Simulation summary

crystal & symmetry & system & functional & remark & result \\
\hline
Pb3SeTe2 & Pmmn & (010) surface, 12.7 Å film & hybrid DFT (HSE06) & - & specific surface energy 0.12 J m⁻² \\
ordered Hf₀.₇₅Zr₀.₂₅S₀.₅Se₁.₅ & - & V_{Se}⁰ (site 6 of 6) in a sheet, supercell size: 36 atoms, reference: pure elements & DFT (LDA) & doubtful: it includes the strain energy of another functional's geometry & energy of formation 2.84 eV \\
LuHCl & R3̄m & atomically thin sheet, 2 ML & rVV10 & - & vacuum work function 3.35 eV \\
TiIr₄Zn₂Ga & P4/mmm & V_{Ga}⁰, 32-atom supercell & SG4 & - & DOS within ~0.4 eV of EF 0.402 states/eV per atom \\
ordered NbMo₂.₅W₀.₅ & Immm & - & MACE-MPA-0 (machine-learned potential) & - & polycrystalline shear modulus in the Voigt-Reuss-Hill approximation 107.6 GPa; Young's modulus (Voigt–Reuss–Hill average) 287.8 GPa; highest Gamma-point phonon wavenumber of the calculated cell 262.2 cm-1; NbMo₃–NbW₃ mixing energy (Immm endmembers as reference) 1.999 meV atom⁻¹; Poisson's ratio from the Hill-averaged bulk and shear moduli 0.337; polycrystalline longitudinal sound velocity 6.369 km s⁻¹ \\
Ba₂Nb₂O₇ & Cmc2₁ & Sn_{Nb} (6-fold site), sublattice concentration 1/8 & DFT-PBEsol & doubtful: it relaxed to a cell whose proportions differ from the given one's by over 8% & total spin moment per cell 1 μB; largest single-site spin moment (m_max) 0.400 μB \\
VCr₂Mn₃ & P4/mmm & - & DFT-PBEsol & - & C33 466.5 GPa; C44 110.9 GPa; Poisson's ratio from the Hill-averaged bulk and shear moduli 0.315; polycrystalline longitudinal sound velocity 7.428 km s⁻¹; polycrystalline transverse sound velocity 3.858 km s⁻¹; elastic Debye temperature θD 578.5 K \\
Hf2Sn2S5Se3 & P3m1 & In substituting for Sn (next to 3 S and 3 Se), 1 in 6 & vdW-DF-C09 & doubtful: it includes the strain energy of another functional's geometry & substitution energy E_sub 0.37 eV \\
CsCl-type cobalt monosilicide & Pm3̄m & In_{Co}, 6.25% In-doped & DFT-PBEsol & - & a 2.796 Å; average bond length at the dopant site (8 nearest neighbors) 2.604 Å; relative variation of the volume per atom 4.636 % \\
K₂Li₂HfSe₄ & C2/m & V_{Se}⁰ (3-fold site), supercell size: 27 atoms, reference: pure elements & r2SCAN+SOC & doubtful: it includes the strain energy of another functional's geometry & energy of formation 4.23 eV \\
(110) TiNbMo₂ surface & Fm3̄m & 8.9 Å thick & PET-MAD-S 1.6 (machine-learned potential) & - & specific surface energy 2.53 J m⁻² \\
CsRbPdH2 & Cmcm & - & DFT-PBEsol & doubtful & ⟨ε∞⟩ 5.241; static refractive index n(0) averaged over directions 2.289 \\
Al2BP2As & I-4m2 & Ge substituting for P, 1 in 18 & DFT (r2SCAN) & - & substitution energy E_sub 1.79 eV \\
Ag₄Sn₃Se₈ & R3̄m & V_{Se}⁰ (4-fold site), 30-atom supercell & rev-vdW-DF2 & - & DOS within ~0.4 eV of EF 0.407 states/eV per atom \\
CoAu₂CuSn₄ & P2/m & Pt_{Cu}, sublattice concentration 1/4 & hybrid DFT (HSE06) & - & substitution energy E_sub -1.37 eV \\
(112̄0) Ti₃VC₂P₂ surface & P3m1 & 6.2 Å thick & WC & - & DOS within ~0.2 eV of EF 0.534 states/eV per atom \\
ordered GeS₀.₄Se₀.₂Te₀.₄ & Cm & - & MACE-MPA-0 (machine-learned potential) & - & formation energy from the elements -0.16 eV atom⁻¹ \\
(010) SrLaIr₂Ge₄ surface & Amm2 & 4.4 Å thick & DFT (r2SCAN) & - & vacuum work function 2.89 eV \\
Ag₃Cu & P4/mmm & - & DFT (r2SCAN) & - & volume per atom 15.8 Å^3/atom \\
La4AlGa3 & C2/m & - & DFT (r2SCAN) & - & volume per atom 25.6 Å^3/atom \\
(001) Fe₅Ni₆Ge surface & Immm & 5.2 Å thick & hybrid DFT (HSE06) & - & calculated electronic band gap 0.00 eV \\
Nb₂V₃Ru & Cmmm & - & PET-OMAD-S (machine-learned potential) & - & polycrystalline transverse sound velocity 2.588 km s⁻¹; elastic Debye temperature θD 356.4 K \\
(110) Ag₃Cu₇ surface & P4mm & 3.9 Å thick & DFT-PBEsol & - & specific surface energy 1.48 J m⁻² \\
ordered Mg₀.₂Cd₀.₄Zn₀.₄S & Cm & - & hybrid DFT (HSE06) & - & calculated lowest direct bandgap 2.838 eV \\
ZrNi₂Si₃ & C2/m & Sb_{Si} (5-fold site), sublattice concentration 1/24 & DFT (LDA) & - & DOS within ~0.4 eV of EF 0.378 states/eV per atom \\
YIrBi & P6̄2m & - & hybrid DFT (HSE06) & - & calculated electronic band gap 0.00 eV \\
(0001) Mg₄Cu₂Zn surface & R3̄m & 14.1 Å thick & HSEsol & - & vacuum work function 3.41 eV \\
(100) Ti₄Nb₄Zn surface & I4/mmm & 18.7 Å thick & DFT-PBEsol & - & vacuum work function 3.63 eV \\
BaAg2Te2 & Pnma & S substituting for Te (site 2 of 2), 1 in 16 & DFT-PBEsol & - & calculated width of the largest electronic gap close to EF 0.567 eV; calculated ε(lowest unoccupied) − ε(highest occupied) 0.567 eV \\
demicheleite-(Cl) (bismuth sulfide chloride) & - & Mg_{Bi}, sublattice concentration 1/8 & r2SCAN+D3(BJ) & - & a 8.415 Å; unit cell dimension b 3.984 Å; lattice parameter c 9.048 Å; average bond length at the dopant site (5 nearest neighbors) 2.581 Å; relative variation of the volume per atom -1.947 % \\
NaAgF2 & C2/m & (100) surface, 13.6 Å film & DFT (LDA) & doubtful: it includes the strain energy of another functional's geometry & specific surface energy 0.31 J m⁻² \\
YRu₂Ga₂C & P4/mmm & Cu_{Ru}, sublattice concentration 1/8 & r2SCAN+rVV10 & - & DOS within ~0.4 eV of EF 0.430 states/eV per atom \\